compound  space group  case  method  result
GaAlP2  Pmn21  -  DFT-PBE  lattice parameter a 3.897 Å; b lattice parameter 7.793 Å; unit-cell edge length c 5.502 Å
(11-20) CdMgTe2 surface  P3m1, #156  9.1 Å thick film  DFT (r2SCAN)  EA 3.38 eV